Simulation summary

PBE0-D3(BJ)//ωB97X-D3(BJ) run on dissociative electron ionisation of an isolated RhI₄ molecule giving neutral RhI₃, I⁺ and 2 outgoing electrons (remark: not checked against measurements; includes a large, rough spin-orbit shift; a ground state's spin is unsure) finished: thermochemical threshold energy at 0 K = 11.91 eV
ωB97M-V//ωB97X-D3(BJ) run on gas-phase ion-pair formation e⁻ + SiCl2(OSiMe3) → SiCl2⁻ + OSiMe3⁺ (rearranged) + e⁻ (remark: not checked against measurements) finished: thermochemical threshold energy at 0 K = 8.59 eV
CCSD(T)//ωB97X-D3(BJ) run on electron-impact ion-pair formation from gas-phase PFCl₂ giving PCl₂⁺ and F⁻ (remark: not checked against measurements) finished: thermochemical threshold energy at 0 K = 10.24 eV
ωB97M-V//ωB97X-D3(BJ) run on the gas-phase ion-pair formation e⁻ + NiF(dmamp) → Ni(dmamp)⁺ + F⁻ + e⁻, dmamp: 1-dimethylamino-2-methyl-2-propoxo (remark: not checked against measurements) finished: thermochemical threshold energy at 0 K = 8.32 eV